Simulation summary

| Compound | Case | Functional | Remark | Principal ⁶⁹Ga hyperfine value (smallest in size) [MHz] | Principal ⁶⁹Ga hyperfine value (middle in size) [MHz] | Principal ⁶⁹Ga hyperfine value (largest in size) [MHz] |
|---|---|---|---|---|---|---|
| hexagonal GaN | K-for-Ga substitution, charge +1, spin 3/2, about Cs symmetry, nucleus: Ga with 4 N at 1.92 to 1.96 Å, 1.96 Å from the atom with the most spin, mean of 2 alike | HSE06 | a state with opposed spins is lower; the ground state is unsure; the isotropic part lacks core polarization | -25.8 | -27.5 | -29.1 |